Crystal; Case; Theory; Remark; net Bader charge of the silicon atom in the ground state [e]; Bader charge on core-ionised Si, counting the hole's positive charge [e]
Si0.5Ge0.5(100)-(2×1), with one Cl on each dimer atom; "surface Si atom (bonded to Cl and Si, and to 2 O of the adsorbate; 1.6 Å below the adsorbate-free surface's top heavy atom) beside reacted RuO4 (split into O2Ru (on Ge and Si), O (on Ge and Si) and O (on Si)), coverage 0.82 per nm²"; r²SCAN on r²SCAN+rVV10 geometries; "one random arrangement of the alloy; other products may be lower"; 2.08; 1.79
adsorbate-free β-Si₃N₄(0001); "surface Si atom (bonded to 3 N, and to F of the adsorbate; 1.7 Å below the adsorbate-free surface's top heavy atom) beside reacted CF4 (split into CF2 (on N) and 2 × F (on Si)), coverage 0.67 per nm²"; r²SCAN on r²SCAN+rVV10 geometries; "the surface is metastable, as it has a lower form; other products may be lower"; 3.13; 3.18